Calculated properties

Compound & Space group & Case & Theory & Remark & net spin magnetization integrated over the cell [μ_B] & Maximum local spin moment [μ_B] \\
\hline
monoclinic ordered W$_{0.5}$Mo$_{0.5}$S$_2$ & Cm & Bi$_\text{Mo}$ (site 1 of 2), 1 in 6 & SCAN+rVV10 & doubtful & 0.327 & 0.127 \\